Simulation summary

* cleavage of the Ga–N bond by HF in water for the GaCl2(H2O)-NH2 cluster model of GaN, plus 3 explicit H2O, etchant conc. 1 M, route beginning with attachment of the incoming group to the metal: LC-ωPBE-D3(BJ)/SMD//B3LYP-D4 (remark: this method missed its lab check; the change with temperature is unreliable; the metal has fewer neighbors than in many solids, so may react far more easily than its film; the metal may hold too few waters; ωB97M-V's barriers on metals are below measured ones) log₁₀(k_TST/s⁻¹) per bond (80 °C, [etchant] = 1 M) 3.3
* the aqueous cleavage of the Si-O bond of Si(OSi(OH)3)2(OH)-OSi(OH)3 (a cluster model of SiO2) by OH⁻, 3 further explicit waters, etchant at 1 mol/L, associative path: PBE0-D3(BJ)/SMD//B3LYP-D4 (remark: this method missed its lab check; the change with temperature is unreliable) log₁₀(k_TST/s⁻¹) per bond (80 °C, [etchant] = 1 M) 1.8
* Si–O scission in SiO2 by F⁻(aq) with NH4⁺(aq) (cluster model: SiF3-OSi(OH)3), microsolvated by 3 additional H2O, c(preassociated etchant) = 1 mol/L, associative path: r²SCAN-D4/SMD//B3LYP-D4 (remark: this method missed its lab check; the change with temperature is unreliable) per-bond log10 TST rate (rate in s⁻¹) for 1 M preassociated etchant at T = 80 °C 8.0
* aqueous cleavage of the Si-O bond of Si(OH)3-OSO2OH (a cluster model of SiO2 in sulfuric acid) by H3PO4, explicit solvation by 3 further H2O, 1 mol dm⁻³ etchant, by an associative mechanism: PBE0-D3(BJ)/SMD//B3LYP-D4 (remark: this method missed its lab check; the change with temperature is unreliable) log₁₀(k_TST/s⁻¹) per bond (80 °C, [etchant] = 1 M) 6.4, log₁₀(k_TST/s⁻¹) per bond (160 °C, [etchant] = 1 M) 7.6
* oxidative reaction of the HO2⁻ ion with the Ge–Ge linkage of GeH(GeH3)(OH)–GeH3 (a molecular model of germanium) in aqueous medium, oxidation by a one-step mechanism, 1 mol dm⁻³ etchant, 3 explicit water molecules added: LC-ωPBE-D3(BJ)/SMD//B3LYP-D4 (remark: this method missed its lab check; the change with temperature is unreliable; ωB97M-V's barriers for Ge and SiGe are far above those from measured etch rates) log₁₀(k_TST/s⁻¹) per bond (80 °C, [etchant] = 1 M) -4.9
* Ge-H cleavage by H2O(l) in GeH3-H, pure water, 3 explicit water molecules added, direct reaction, no adduct formed: LC-ωPBE-D3(BJ)/SMD//B3LYP-D4 (remark: this method missed its lab check; the change with temperature is unreliable; ωB97M-V's barriers for Ge and SiGe are far above those from measured etch rates) log10(k_Eyring/s⁻¹) per bond at 80 °C in pure water -16.1, log10(k_Eyring/s⁻¹) per bond at 160 °C in pure water -12.1
* aqueous cleavage of the Si-H bond of Si(SiH3)3-H (a cluster model of silicon) by HF2⁻ with NH4⁺, microsolvated by 3 additional H2O, c(preassociated etchant) = 1 mol/L, associative path: r²SCAN-D4/SMD//B3LYP-D4 (remark: this method missed its lab check; the change with temperature is unreliable) per-bond log10 TST rate (rate in s⁻¹) for 1 M preassociated etchant at T = 80 °C -0.8
* combined attack of HF(aq) and H3O⁺(aq) that cleaves the Si–N bond in silicon nitride modeled as the cluster Si(NHSiH3)(NH2)2-NHSiH3, microsolvated by 3 additional H2O, c(preassociated etchant) = 1 mol/L, associative path: LC-ωPBE-D3(BJ)/SMD//B3LYP-D4 (remark: this method missed its lab check; the change with temperature is unreliable; probably overstates the barrier, as another protonated group would leave first; ωB97M-V's Si-N barriers are far below those from measured etch rates) per-bond log10 TST rate (rate in s⁻¹) for 1 M preassociated etchant at T = 80 °C 5.4
* F⁻ attack on Ge(OH)3-Cl in water with cleavage of the Ge–Cl bond, explicit solvation by 3 further H2O, 1 mol dm⁻³ etchant, by an associative mechanism: DLPNO-CCSD(T)/CBS//B3LYP-D4 plus ωB97M-V/SMD solvation (remark: this method missed its lab check; the change with temperature is unreliable) log₁₀(k_TST/s⁻¹) per bond (80 °C, [etchant] = 1 M) 6.9
* aqueous cleavage of the Si-O bond of SiH3-OSiH3 (a cluster model of hydrogen silsesquioxane) by water (helped by H3PO4), 3 more waters included explicitly, 1 mol dm⁻³ etchant, proceeds directly with no adduct: PBE0-D3(BJ)/SMD//B3LYP-D4 (remark: this method missed its lab check; the change with temperature is unreliable) log₁₀(k_TST/s⁻¹) per bond (80 °C, [etchant] = 1 M) 1.0, log₁₀(k_TST/s⁻¹) per bond (160 °C, [etchant] = 1 M) 1.5
* aqueous-phase Y–O bond scission by HF + H3O⁺ in the Y2O3 model cluster Y(OH)F(H2O)-OY(OH)2(H2O), pathway with the new ligand coordinating to the metal first, 3 additional explicit waters, preformed etchant complex at 1 mol/L: PBE0-D3(BJ)/SMD//B3LYP-D4 (remark: this method missed its lab check; the change with temperature is unreliable; rough, as its top isn't a saddle; the metal has fewer neighbors than in many solids, so may react far more easily than its film; the metal may hold too few waters; ωB97M-V's barriers on metals are below measured ones; forms with a further bridge, which can be much lower, were left out) per-bond log10 TST rate (rate in s⁻¹) for 1 M preassociated etchant at T = 80 °C 6.7
* aqueous cleavage of the Al-O bond of [Al(OH)3-OSi(OH)3]⁻ (a cluster model of a silicate of Al) by F⁻, plus 3 explicit H2O, etchant conc. 1 M, route beginning with attachment of the incoming group to the metal: r²SCAN-D4/SMD//B3LYP-D4 (remark: this method missed its lab check; the change with temperature is unreliable; continuum solvation is poor at so high a charge; the metal has fewer neighbors than in many solids, so may react far more easily than its film; the metal may hold too few waters; ωB97M-V's barriers on metals are below measured ones; forms with a further bridge, which can be much lower, were left out) log₁₀(k_TST/s⁻¹) per bond (80 °C, [etchant] = 1 M) 4.8
* the aqueous cleavage of the Ge-O bond of Ge(OH)2F-OGe(OH)3 (a cluster model of GeO2) by H2O2 (keeping its O-O bond), 3 further explicit waters, etchant at 1 mol/L, associative path: PBE0-D3(BJ)/SMD//B3LYP-D4 (remark: this method missed its lab check; the change with temperature is unreliable) log₁₀(k_TST/s⁻¹) per bond (80 °C, [etchant] = 1 M) 5.1
* the aqueous cleavage of the Si-Br bond of SiH3-Br by water (helped by HF), 3 further explicit waters, etchant at 1 mol/L, associative path: r²SCAN-D4/SMD//B3LYP-D4 (remark: this method missed its lab check; the change with temperature is unreliable; rough, as its top isn't a saddle) log₁₀(k_TST/s⁻¹) per bond (80 °C, [etchant] = 1 M) 6.9
* the aqueous cleavage of the Si-C bond of SiF3-CH3 (a cluster model of a low-k organosilicate) by acid hydrolysis with H3O⁺, 2 further explicit waters, etchant at 1 mol/L, associative path: LC-ωPBE-D3(BJ)/SMD//B3LYP-D4 (remark: this method missed its lab check; the change with temperature is unreliable; probably too high, as the hydronium must stay beside the bond) log₁₀(k_TST/s⁻¹) per bond (80 °C, [etchant] = 1 M) -15.5, log₁₀(k_TST/s⁻¹) per bond (160 °C, [etchant] = 1 M) -11.9
* aqueous-phase HF2⁻ attack cleaving the B–O linkage of a B(OH)F-OSi(OH)3 cluster representing borosilicate glass, explicit solvation by 3 further H2O, 1 mol dm⁻³ etchant, by an associative mechanism: LC-ωPBE-D3(BJ)/SMD//B3LYP-D4 (remark: this method missed its lab check; the change with temperature is unreliable) log₁₀(k_TST/s⁻¹) per bond (80 °C, [etchant] = 1 M) 3.3
* aqueous cleavage of the Si-F bond of SiF3-F by HO2⁻ (keeping its O-O bond), explicit solvation by 3 further H2O, 1 mol dm⁻³ etchant, by an associative mechanism: r²SCAN-D4/SMD//B3LYP-D4 (remark: this method missed its lab check; the change with temperature is unreliable) log₁₀(k_TST/s⁻¹) per bond (80 °C, [etchant] = 1 M) 4.0
* splitting of the silicon–hydrogen bond of SiH(SiH3)2–H (a cluster mimicking silicon) by HF dissolved in water, explicit solvation by 3 further H2O, 1 mol dm⁻³ etchant, by an associative mechanism: DLPNO-CCSD(T)/CBS//B3LYP-D4 plus ωB97M-V/SMD solvation (remark: this method missed its lab check; the change with temperature is unreliable) log₁₀(k_TST/s⁻¹) per bond (80 °C, [etchant] = 1 M) -3.5
* the aqueous cleavage of the Al-O bond of Al(OH)F(H2O)-OAl(OH)2(H2O) (a cluster model of Al2O3) by acid hydrolysis with H3O⁺, 3 further explicit waters, etchant at 1 mol/L, hydrolysis: r²SCAN-D4/SMD//B3LYP-D4 (remark: this method missed its lab check; the change with temperature is unreliable; the metal has fewer neighbors than in many solids, so may react far more easily than its film; the metal may hold too few waters; ωB97M-V's barriers on metals are below measured ones; forms with a further bridge, which can be much lower, were left out) log₁₀(k_TST/s⁻¹) per bond (80 °C, [etchant] = 1 M) 4.4, log₁₀(k_TST/s⁻¹) per bond (160 °C, [etchant] = 1 M) 5.6
* breaking of the germanium–germanium bond in GeH(SiH3)2-GeH3 (a molecular model of SiGe) by reaction with liquid water, pure water, 3 explicit water molecules added, direct reaction, no adduct formed: LC-ωPBE-D3(BJ)/SMD//B3LYP-D4 (remark: this method missed its lab check; the change with temperature is unreliable; ωB97M-V's barriers for Ge and SiGe are far above those from measured etch rates) log10(k_Eyring/s⁻¹) per bond at 80 °C in pure water -18.7, log10(k_Eyring/s⁻¹) per bond at 160 °C in pure water -14.2
* cleavage of the Ge–H bond in the germanium cluster model GeH(GeH3)2–H by HCl in aqueous solution, 3 more waters included explicitly, 1 mol dm⁻³ etchant with its components already associated, proceeds directly with no adduct: PBE0-D3(BJ)/SMD//B3LYP-D4 (remark: this method missed its lab check; the change with temperature is unreliable; ωB97M-V's barriers for Ge and SiGe are far above those from measured etch rates) per-bond log10 TST rate (rate in s⁻¹) for 1 M preassociated etchant at T = 80 °C -5.1
* Si–O bond cleavage in SiH3-OH by F⁻ in aqueous solution, explicit solvation by 3 further H2O, 1 mol dm⁻³ etchant, by an associative mechanism: DLPNO-CCSD(T)/CBS//B3LYP-D4 plus ωB97M-V/SMD solvation (remark: this method missed its lab check; the change with temperature is unreliable; rough, as its top isn't a saddle) log₁₀(k_TST/s⁻¹) per bond (80 °C, [etchant] = 1 M) -0.8
* reaction of the Ga2O3 model cluster Ga(OH)2(H2O)-OGa(OH)2(H2O) with HF2⁻ and NH4⁺ in water that breaks the Ga–O bond, pathway with the new ligand coordinating to the metal first, 3 additional explicit waters, preformed etchant complex at 1 mol/L: PBE0-D3(BJ)/SMD//B3LYP-D4 (remark: this method missed its lab check; the change with temperature is unreliable; the metal has fewer neighbors than in many solids, so may react far more easily than its film; the metal may hold too few waters; ωB97M-V's barriers on metals are below measured ones; forms with a further bridge, which can be much lower, were left out) per-bond log10 TST rate (rate in s⁻¹) for 1 M preassociated etchant at T = 80 °C 8.3
* aqueous-phase Si–Si bond scission in the Si(SiH3)F2-SiH3 cluster model of Si through acid hydrolysis by H3O⁺, 3 more waters included explicitly, 1 mol dm⁻³ etchant, proceeds directly with no adduct: LC-ωPBE-D3(BJ)/SMD//B3LYP-D4 (remark: this method missed its lab check; the change with temperature is unreliable; probably too high, as the hydronium must stay beside the bond) log₁₀(k_TST/s⁻¹) per bond (80 °C, [etchant] = 1 M) -13.5, log₁₀(k_TST/s⁻¹) per bond (160 °C, [etchant] = 1 M) -10.3